crystal & symmetry & case & functional & result \\
\hline
A15 PtNb3 & - & neutral vacant Pt site (Va_Pt), 32-atom supercell, Nb-rich conditions & r2SCAN meta-GGA & defect formation energy 3.06 eV \\
Ti2LaKO6 & #123 & K-site Na (Na_K), 1 out of 4 & r2SCAN meta-GGA & lattice parameter a 3.895 Å; unit cell dimension c 7.839 Å; mean dopant–neighbour distance over the 12 closest atoms 2.812 Å; relative change in volume per atom -0.561 % \\